- CrRh2Pd (R-3m, No. 166): r2SCAN mean net atomic charge of Cr from Bader analysis 0.80 e, mean net atomic charge of Rh from Bader analysis -0.35 e, mean net atomic charge of Pd from Bader analysis -0.09 e